First-principles data

When monoclinic Hf2FeSi2 (space group C2/m) is calculated with Meep, on r2SCAN, the wire grid polarizer contrast ratio at 365 nm is 28.9 dB and the WGP transmittance at 365 nm is 65 %.
We ran DFT (r2SCAN) on monoclinic Zr4BN2 (space group C2/m) (spin-orbit: if heavy) and found that its 300 K resistivity of 8-nm-wide square nanowires from r2SCAN, corrected for spin-orbit interaction where applicable is 46.6 μΩ·cm.
When MgZn4O5 (space group P3m1) is calculated with Boltzmann equation in r2SCAN, the lattice thermal conductivity anisotropy ratio κ_max/κ_min at 300 K (BTE, r2SCAN) is 1.88, the κ_lat along the lowest-conductivity axis (T = 300 K, BTE, r²SCAN) is 19.11 W/mK, the ⟨Γ/ω⟩ (phonon BTE, r2SCAN, 300 K) is 0.82 % and the average κL (r2SCAN, 300 K) is 30.3 W/mK.
When CaTi2O5 (space group Cmcm) is calculated with G0W0 from r2SCAN, before the exciton, the one-shot GW bandgap before subtracting the exciton binding energy is 4.37 eV.
When orthorhombic AgInSnS4 (space group Imma) is calculated with AMSET without the carriers' screening of phonons (r2SCAN's bands fitted to HSE06's, with spin-orbit coupling), the AMSET-calculated hole mobility μh at 600 K is 5 cm²/(V s), the peak thermoelectric power factor (PF) for holes calculated with AMSET at 600 K is 14.7 μW/(cm K²), the Seebeck coefficient calculated with AMSET at 600 K and a hole concentration of 10¹⁹ cm⁻³ is 546 μV/K, the p-type zT_max at 600 K for an assumed κ_lat is 0.66, the hole drift mobility along the second-best axis at T = 600 K from AMSET is 4 cm²/(V s) and the hole POP scattering rate at 600 K (undoped crystal) is 248.7 per ps.
We ran DD-r2SCANH with spin-orbit coupling on stannite copper zinc germanium sulfide and found that its DD-r2SCANH minimum direct gap minus fundamental gap is 0.00 eV.
We ran DFT (r2SCAN) on tetragonal HoCuAs2 (space group P4/nmm) and found that its density is 8.54 g/cm3, its formation energy with respect to competing phases is -27 meV atom⁻¹ and its DOS at the Fermi level is 0.19 per eV per atom.
When orthorhombic LaNiAg (space group Cmcm) is calculated with DFT (r2SCAN), the net magnetic moment μ is 0.00 μ_B/atom.